crystal & space group & case & functional & result \\
\hline
tetragonal Ru$_3$IrCu$_2$Al$_6$ & P4/mmm, No. 123 & neutral iridium vacancy (V$_\text{Ir}$), 48 atoms per supercell & GGA-PBEsol & D(E) averaged from about 0.4 eV below to about 0.4 eV above E$_F$ 0.482 states/eV per atom \\
orthorhombic Ta$_3$B$_4$ & Immm, No. 71 & - & r²SCAN+D3(BJ)+SOC & D(E) averaged from about 0.4 eV below to about 0.4 eV above E$_F$ 0.261 states/eV per atom \\
CaPt7Sb2P2 & I4/mmm & - & GGA-PBEsol & D(E) averaged from about 0.4 eV below to about 0.4 eV above E$_F$ 0.354 states/eV per atom \\
rhombohedral Ba$_2$SrCu$_3$As$_3$ & R32, No. 155 & - & GGA-PBEsol & D(E) averaged from about 0.4 eV below to about 0.4 eV above E$_F$ 0.303 states/eV per atom; isotropic shear modulus μ (Hill approximation) 37.91 GPa; isotropic Young's modulus in the Voigt–Reuss–Hill (VRH) scheme 94.25 GPa; highest Gamma-point phonon wavenumber of the calculated cell 220.4 cm^-1; mixing energy relative to SrCuAs and BaCuAs in the P-6m2 structure 8.729 meV atom⁻¹; Poisson's ratio (Hill) 0.243 \\
Co4Pd3 & Immm & (100) surface, 6.5 Å film & DFT-LDA & WF 4.53 eV \\
LiCdInSe3 & Cm & (010) surface, 6.3 Å film & HSE06 hybrid DFT & avg. NN distance r$_{NN}$ 2.525 Å; film thickness measured between the outermost atomic centers 4.611 Å; shortest interatomic distance 2.488 Å \\
(10-11)-oriented rhombohedral IrPt surface & R-3m, No. 166 & 4.7 Å thick layer & optB88-vdW & D(E) averaged from about 0.2 eV below to about 0.2 eV above E$_F$ 1.439 states/eV per atom \\
SrNi2Si2N & I4/mmm & - & vdW-DF-cx & D(E) averaged from about 0.2 eV below to about 0.2 eV above E$_F$ 0.330 states/eV per atom \\